r2SCAN+rVV10 run on an O vacancy near the interface of amorphous Al2O3 on monolayer MoS2, 6.2 Å into the amorphous Al2O3 from interface 1, at a site bonded to 3 Al (remark: one site in one model; a nearby site is lower; a lower state of another sort isn't counted; includes a wider rearrangement of the stack; not converged with the cell's size; a lower structure may be missing; the same calculation in HSE06 missed its lab check) finished: effective U for charge state +1 = -0.85 eV